Calculated properties

At the HSE level, Hf4Ni3Zn (space group No. 123) shows a mean density of states in a window of roughly ±0.2 eV centred on E_F of 0.518 states/eV per atom.
According to r²SCAN, Tl2RuCl2Br4 (space group No. 12) (-2.25% biaxial strain in the (010) plane) has a mean density of states in a window of roughly ±0.2 eV centred on E_F of 0.174 states/eV per atom, a spin polarization around the Fermi energy of -99.57 %, a largest on-site spin moment of 1.499 μB, a strain-induced change in total energy of 2.783 meV atom⁻¹ and an average in-plane stress (tensile positive) of -0.594 GPa.
According to LDA, Ag5Cu3 (space group No. 10) has a mean density of states in a window of roughly ±0.2 eV centred on E_F of 0.311 states/eV per atom.
According to LDA, Mn3Al (space group No. 194) (remark: not the ground state) has a mean density of states in a window of roughly ±0.2 eV centred on E_F of 1.490 states/eV per atom, a spin polarization around the Fermi energy of 15.24 % and a largest on-site spin moment of 0.277 μB.